{"formula": "CaMgF4", "sg": "Cmmm", "case": "Li substituting for Mg, 1 in 4", "xc": "DFT-PBE", "net magnetic moment of the simulation cell (spin only) [μB]": 1, "maximum local spin moment [μB]": 0.198}
{"formula": "magnesium zinc chloride (Mg2ZnCl6)", "case": "selenium substituting for chlorine (next to 1 Mg and 2 Zn) in a sheet, sublattice concentration 1/18", "xc": "DFT-PBE", "net magnetic moment of the simulation cell (spin only) [μB]": 1, "maximum local spin moment [μB]": 0.331}
{"formula": "Ga3Te2Se", "sg": "C2/m, monoclinic", "case": "cadmium substituting for gallium (next to 1 Ga, 2 Se and 1 Te), sublattice concentration 1/18", "xc": "DFT-PBE", "remark": "doubtful", "net magnetic moment of the simulation cell (spin only) [μB]": 0.250, "maximum local spin moment [μB]": 0.056}
{"formula": "zinc-blende gallium nitride", "sg": "F-43m, cubic", "case": "neutral nitrogen monovacancy, 32-atom simulation cell", "xc": "DFT-PBEsol", "remark": "doubtful", "net magnetic moment of the simulation cell (spin only) [μB]": 0.398, "maximum local spin moment [μB]": 0.009}
{"formula": "yttrium scandium aluminum oxide (Y2ScAlO6)", "sg": "P-6m2, hexagonal", "case": "neutral lithium interstitial defect, 30-atom simulation cell", "xc": "DFT-PBEsol", "remark": "doubtful", "net magnetic moment of the simulation cell (spin only) [μB]": 0.940}
{"formula": "B6P (boron subphosphide)", "sg": "R-3m, rhombohedral", "case": "selenium substituting for phosphorus, sublattice concentration 1/4", "xc": "PBEsol+D3(BJ)", "remark": "doubtful", "net magnetic moment of the simulation cell (spin only) [μB]": 0.239, "maximum local spin moment [μB]": 0.055}
{"formula": "mercury lead oxide (HgPbO3)", "sg": "R-3c, rhombohedral", "case": "nitrogen substituting for oxygen, x_N = 16.7%", "xc": "DFT (LDA)", "net magnetic moment of the simulation cell (spin only) [μB]": 1.007, "maximum local spin moment [μB]": 0.981}
{"formula": "orthorhombic lanthanum dititanate", "sg": "Cmc21, orthorhombic", "case": "gallium substituting for titanium (site 2 of 2), sublattice concentration 1/8", "xc": "DFT-PBEsol", "net magnetic moment of the simulation cell (spin only) [μB]": 1, "maximum local spin moment [μB]": 0.316}